LaCl3(10-10) facet, ligand transfer Cl* + HCOOH → HCOO* + HCl, which hands HCOO to a top La atom (originally bonded to 8 Cl), cell area 1.96 nm² by r2SCAN+rVV10 -> length of the new O-La bond in the product 2.34 Å
cubic NbN (Fm-3m), (001)[100] shear loading, all other σ_ij = 0 by DFT-r2SCAN (remark: in r2SCAN the structure is unstable, or nearly so, even before it's strained) -> shear modulus (at small strain) 65 GPa